formula	case	functional	remark	trap charge state in equilibrium with E_F at E_v of 4H-SiC [e]	equilibrium defect charge with E_F aligned to the bottom of the conduction band of 4H-SiC [e]
O-vacancy defect near the SiO2–4H-SiC(11-20) interface	0.6 Å into the amorphous SiO2 from interface 1	HISS	one site in one model; shallow levels aren't counted	2	0.00